Within ωB97M-V//r²SCAN+rVV10, the reaction GeH4(g) + Cl* → H* + GeH3Cl(g) (exchange with a surface group; the two bonds swap partners) at a surface Si atom on Cl-covered Si(001)-2×1 (2.36 nm² cell) (remark: not checked against measurements) is found to have an energy of adsorption before reaction, with negative values for bound states of -0.14 eV, a reaction energy ΔE, separated reactants → separated products of 0.24 eV, an energy change from separated reactants to products still adsorbed on the surface of 0.08 eV and an E_des of the gaseous product of 0.16 eV. The etch step (*NH)(*O)2SiF + H2O(g) → (*NH)(*O)SiF(OH) + *OH (H2O breaking the Si-O back bond; NH in place of one of the site's O neighbours) on α-cristobalite SiO2(101) at a single-silanol coverage of 4.9 groups/nm² (1.63 nm² slab model) was studied in HSE06-D3(BJ)//r²SCAN+rVV10 (remark: not checked against measurements), where its energy change on adsorption of the intact reactant (negative if bound) equals -0.65 eV, its energy of reaction (infinitely separated reactants to product) equals 0.03 eV and its reaction energy E_rxn of product formation at the best site located, referenced to infinitely separated reactants equals -0.06 eV. Within r²SCAN+rVV10, the etch step (*Ge)(*Si)SiF2 + F2(g) → (*Si)SiF3 + *GeF (F2 breaking the Si-Ge back bond; once the site has reacted with 1 F2) on (100)-(2×1) Si0.5Ge0.5 with one F on each dimer atom (initial bond lengths of one Si at the site: Si–F 1.59 and 1.59 Å, Si–Si 2.34 Å, Si–Ge 2.38 Å, 1.22 nm² surface cell) (remark: not checked against measurements; one random arrangement of the alloy) is found to have an energy of adsorption before the reaction step (negative if bound) of -0.19 eV, a product energy with respect to the separated reactants of -7.09 eV and a reaction energy ΔE = E(product) − E(separated reactants), most favorable site found of -7.22 eV.